DFT results

Crystal; Case; Theory; Remark; log10(net TOF / s⁻¹) at 150 °C, without competing reactions; log10(net TOF / s⁻¹) at 250 °C, without competing reactions; log10(net TOF / s⁻¹) at 350 °C, without competing reactions; log10(net TOF / s⁻¹) at 450 °C, without competing reactions
amorphous SiO2 with 4.1 OH per nm²; reaction OH* + nPrCOOH → C4H7O2* + H2O (nPrCOOH = butanoic acid), 1.45 nm² cell, gas at 10 Pa; transition-state theory on HSE06-D3(BJ)//r2SCAN+rVV10; "r2SCAN+rVV10 missed its lab check on sticking probabilities; one patch of a glass that a learned potential made; the slab has a lower form"; -0.1; 0.3; 0.0; -0.2